DFT results

Within DFT-r2SCAN, triclinic Ag1 Br3 Cl3 K1 Re1 in P1 is found to have a mean shortest distance from Br to any other atom of 2.528 angstrom.
triclinic Br1 Cl3 H2 Li1 Rb1 in P1 was studied in DFT-PBEsol, where its mean shortest distance from Br to any other atom equals 1.803 angstrom.